Simulation summary

Q: What does MACE-MPA-0 (machine-learned potential) give for Fe5Co2Ni5 (space group C2/m)?
A: The formation energy per atom is -0.02 eV per atom.

Q: What does HSE06 give for a (110)-oriented surface of Ag-Cu compound Ag₃Cu₂ (space group P4mm) (8.1 Å slab)?
A: The E_vac − EF is 4.23 eV.